Calculated properties

AMSET without the carriers' screening of phonons (r²SCAN's bands fitted to HSE06's, with spin-orbit coupling) predicts that SnGe₂Te₃ (P3m1) (temperature: 900, bands: hse06, carriers: electrons, doping: 19) has an inverse electron lifetime due to polar phonons in the impurity-free crystal at 900 K of 55.6 per ps and an AMSET-predicted Seebeck coefficient α at 900 K for 10¹⁹ cm⁻³ electron doping of -362 μV/K. AMSET without the carriers' screening of phonons (r²SCAN's bands fitted to HSE06's, with spin-orbit coupling) gives AuInGeTe4 (I-4) (temperature: 900, bands: hse06, carriers: electrons, doping: 19) an inverse electron lifetime due to polar phonons in the impurity-free crystal at 900 K of 57.4 per ps and an AMSET-predicted Seebeck coefficient α at 900 K for 10¹⁹ cm⁻³ electron doping of -340 μV/K. AMSET without the carriers' screening of phonons (r²SCAN's bands fitted to HSE06's, with spin-orbit coupling) gives sulvanite-type TaCu₃Se₄ (P4̄3m) (temperature: 900, bands: hse06, carriers: electrons, doping: 19) an inverse electron lifetime due to polar phonons in the impurity-free crystal at 900 K of 36.8 per ps and an AMSET-predicted Seebeck coefficient α at 900 K for 10¹⁹ cm⁻³ electron doping of -550 μV/K. AMSET without the carriers' screening of phonons (r²SCAN's bands fitted to HSE06's, with spin-orbit coupling) gives Se₂S (P2₁/c) (temperature: 900, bands: hse06, carriers: electrons, doping: 19) an inverse electron lifetime due to polar phonons in the impurity-free crystal at 900 K of 50.3 per ps. AMSET without the carriers' screening of phonons (r²SCAN's bands fitted to HSE06's, with spin-orbit coupling) predicts that InAuSiTe₄ (I4̄) (temperature: 900, bands: hse06, carriers: electrons, doping: 19) has an inverse electron lifetime due to polar phonons in the impurity-free crystal at 900 K of 87.1 per ps and an AMSET-predicted Seebeck coefficient α at 900 K for 10¹⁹ cm⁻³ electron doping of -398 μV/K. AMSET without the carriers' screening of phonons (r²SCAN's bands fitted to HSE06's, with spin-orbit coupling) gives HgAsP (Pna2₁) (temperature: 900, bands: hse06, carriers: electrons, doping: 19) an inverse electron lifetime due to polar phonons in the impurity-free crystal at 900 K of 81.6 per ps and an AMSET-predicted Seebeck coefficient α at 900 K for 10¹⁹ cm⁻³ electron doping of -319 μV/K. r2SCAN gives SnPd₃O₈ (P2₁/c) (temperature: 900, carriers: electrons, doping: 19) an inverse electron lifetime due to polar phonons in the impurity-free crystal at 900 K of 139.2 per ps, a deformation potential constant E1 for electrons of 5.0 eV, an electronic relative permittivity εel provided to AMSET of 13.7, an ε_static as supplied to AMSET of 18.4, an effective polar-optical-phonon (POP) energy of 47 meV and a longitudinal modulus M passed to AMSET of 324 GPa.